DFT results

1. TaNbCN (space group P4/mmm), +1.2% biaxial strain in the (100) plane: GGA-PBEsol D(E) averaged from about 0.2 eV below to about 0.2 eV above EF 0.394 states/eV per atom, Fermi-surface average of vF 8.469 10⁵ m/s, strain energy 5.800 meV per atom, mean in-plane stress σ∥ (positive = tensile) 7.457 GPa